Within HSE06, the neutral point defect V_Fe (site 2 of 2) in HfFe₆Ga₆ in Immm, orthorhombic (26-atom cell, from the pure elements) (remark: doubtful: it includes the strain energy of another functional's geometry) is found to have a formation enthalpy of 1.46 eV.